Simulation summary

Calculations on an O atom (bonded to 1 In, 1 Ga and 1 Zn; 3.24 Å from the defect) at interstitial H (charge -1; as a hydroxyl; nearest metals Zn at 2.5 Å, Ga at 2.6 Å, Ga at 2.6 Å, Zn at 2.7 Å and In at 3.0 Å) in glassy InGaZnO₄ with DFT-r2SCAN (remark: such values missed their lab check; a learned potential made the glass; it may ionize in a larger cell; metals trap two of the electrons, and in HSE06 such forms are almost never as stable as charge +1; includes a lasting rearrangement of the glass) yield a C_Q(¹⁷O) of -3.43 MHz and an asymmetry parameter η of the electric field gradient tensor of 0.71.